compound  symmetry  method  net magnetic moment μ [μB/atom]
Ba4SbCl5  Pmn21  r2SCAN meta-GGA  0.00
CaHg16Be15Te32  I-4  HSEsol  0.00